Simulation summary

- Fe9Co7 [Pm-3m, cubic], double counting: fixed, kelvin: 600: r2SCAN+DMFT at 600 K with a fixed double counting, paramagnetic paramagnetic DMFT band gap 0.0 eV, largest dynamically screened local magnetic moment along a single axis in the paramagnetic phase (DMFT) 2.31 Bohr magnetons, maximum root-mean-square z component of the instantaneous local moment in DMFT 2.61 Bohr magnetons
- Co14Al [P4_2/mnm, tetragonal], double counting: fixed, kelvin: 600: r2SCAN+DMFT at 600 K with a fixed double counting, paramagnetic paramagnetic DMFT band gap 0.0 eV
- ThFe2Ge2 [I4/mmm], double counting: fixed, kelvin: 600: r2SCAN+DMFT at 600 K with a fixed double counting, paramagnetic paramagnetic DMFT band gap 0.0 eV, largest dynamically screened local magnetic moment along a single axis in the paramagnetic phase (DMFT) 0.67 Bohr magnetons, maximum root-mean-square z component of the instantaneous local moment in DMFT 1.91 Bohr magnetons
- Heusler Rh2MnSn, double counting: fixed, kelvin: 600: r2SCAN+DMFT at 600 K with a fixed double counting, paramagnetic paramagnetic DMFT band gap 0.0 eV, largest dynamically screened local magnetic moment along a single axis in the paramagnetic phase (DMFT) 3.98 Bohr magnetons, maximum root-mean-square z component of the instantaneous local moment in DMFT 4.08 Bohr magnetons
- Mn3C2 [R-3c], double counting: fixed, kelvin: 600: r2SCAN+DMFT at 600 K with a fixed double counting, paramagnetic paramagnetic DMFT band gap 0.0 eV, maximum root-mean-square z component of the instantaneous local moment in DMFT 2.25 Bohr magnetons
- full-Heusler Ni2MnSn, double counting: fixed, kelvin: 600: r2SCAN+DMFT at 600 K with a fixed double counting, paramagnetic paramagnetic DMFT band gap 0.0 eV, largest dynamically screened local magnetic moment along a single axis in the paramagnetic phase (DMFT) 3.57 Bohr magnetons, maximum root-mean-square z component of the instantaneous local moment in DMFT 3.71 Bohr magnetons
- Heusler Fe2VSi, double counting: fixed, kelvin: 600: r2SCAN+DMFT at 600 K with a fixed double counting, paramagnetic paramagnetic DMFT band gap 0.0 eV
- MnFe6Co5 [Cmmm], double counting: fixed, kelvin: 600: r2SCAN+DMFT at 600 K with a fixed double counting, paramagnetic paramagnetic DMFT band gap 0.0 eV, largest dynamically screened local magnetic moment along a single axis in the paramagnetic phase (DMFT) 2.26 Bohr magnetons, maximum root-mean-square z component of the instantaneous local moment in DMFT 2.70 Bohr magnetons
- Nb2Co3Ga [P6_3/mmc, hexagonal], double counting: fixed, kelvin: 600: r2SCAN+DMFT at 600 K with a fixed double counting, paramagnetic paramagnetic DMFT band gap 0.0 eV, DFT+DMFT mass enhancement factor 1.36, electronic specific heat coefficient γ per formula unit from dynamical mean-field theory 25.6 mJ/(mol K²)
- MgMo2O4 [Fd-3m, cubic], double counting: following, kelvin: 600: r2SCAN+DMFT at 600 K, paramagnetic paramagnetic DMFT band gap 0.0 eV
- ZrMnGe2 [Pbam, orthorhombic], u: 6.3, j: 0.95, double counting: fixed, kelvin: 600: r2SCAN+DMFT at 600 K with U = 6.3 eV, J = 0.95 eV and a fixed double counting, paramagnetic paramagnetic DMFT band gap 0.0 eV, largest dynamically screened local magnetic moment along a single axis in the paramagnetic phase (DMFT) 2.66 Bohr magnetons, maximum root-mean-square z component of the instantaneous local moment in DMFT 3.10 Bohr magnetons
- Ca2MnF6 [I4/mmm, tetragonal], double counting: following, kelvin: 600: r2SCAN+DMFT at 600 K, paramagnetic paramagnetic DMFT band gap 7.8 eV, largest dynamically screened local magnetic moment along a single axis in the paramagnetic phase (DMFT) 4.90 Bohr magnetons
- Fe3Ge2 [R-3m, rhombohedral], double counting: fixed, kelvin: 600: r2SCAN+DMFT at 600 K with a fixed double counting, paramagnetic paramagnetic DMFT band gap 0.0 eV, largest dynamically screened local magnetic moment along a single axis in the paramagnetic phase (DMFT) 1.31 Bohr magnetons
- Ni8Al [I4/mmm, tetragonal], double counting: fixed, kelvin: 600: r2SCAN+DMFT at 600 K with a fixed double counting, paramagnetic paramagnetic DMFT band gap 0.0 eV, largest dynamically screened local magnetic moment along a single axis in the paramagnetic phase (DMFT) 0.19 Bohr magnetons
- CuRh2O4 [I4_1/amd, tetragonal], double counting: following, kelvin: 600: r2SCAN+DMFT at 600 K with no U on the anions, paramagnetic paramagnetic DMFT band gap 0.0 eV, maximum root-mean-square z component of the instantaneous local moment in DMFT 1.20 Bohr magnetons
- orthorhombic CaVO3 [Pnma, orthorhombic], double counting: following, kelvin: 600: r2SCAN+DMFT at 600 K, paramagnetic paramagnetic DMFT band gap 0.0 eV
- Co3Rh [P-6m2, hexagonal], double counting: fixed, kelvin: 600: r2SCAN+DMFT at 600 K with a fixed double counting, paramagnetic paramagnetic DMFT band gap 0.0 eV
- CoPt2 [I4_1/amd, tetragonal], double counting: fixed, kelvin: 600: r2SCAN+DMFT at 600 K with a fixed double counting, paramagnetic paramagnetic DMFT band gap 0.0 eV
- Mn2Fe7 [P-3m1, trigonal], double counting: fixed, kelvin: 600: r2SCAN+DMFT at 600 K with a fixed double counting, paramagnetic paramagnetic DMFT band gap 0.0 eV, largest dynamically screened local magnetic moment along a single axis in the paramagnetic phase (DMFT) 2.65 Bohr magnetons, maximum root-mean-square z component of the instantaneous local moment in DMFT 3.11 Bohr magnetons
- Ca5Ir3O12 [P-62m], double counting: following, kelvin: 600: r2SCAN+DMFT at 600 K, paramagnetic paramagnetic DMFT band gap 0.0 eV
- MnFeSi2 [P2_1, monoclinic], double counting: fixed, kelvin: 600: r2SCAN+DMFT at 600 K with a fixed double counting, paramagnetic paramagnetic DMFT band gap 0.0 eV
- L12 MnPt3 [Pm-3m, cubic], double counting: fixed, kelvin: 600: r2SCAN+DMFT at 600 K with a fixed double counting, paramagnetic paramagnetic DMFT band gap 0.0 eV, largest dynamically screened local magnetic moment along a single axis in the paramagnetic phase (DMFT) 3.91 Bohr magnetons, maximum root-mean-square z component of the instantaneous local moment in DMFT 4.03 Bohr magnetons
- Co14Ni [P4_2/mnm, tetragonal], double counting: fixed, kelvin: 600: r2SCAN+DMFT at 600 K with a fixed double counting, paramagnetic paramagnetic DMFT band gap 0.0 eV
- Fe3Pd [Fm-3m, cubic], double counting: fixed, kelvin: 600: r2SCAN+DMFT at 600 K with a fixed double counting, paramagnetic paramagnetic DMFT band gap 0.0 eV, largest dynamically screened local magnetic moment along a single axis in the paramagnetic phase (DMFT) 2.48 Bohr magnetons, maximum root-mean-square z component of the instantaneous local moment in DMFT 2.73 Bohr magnetons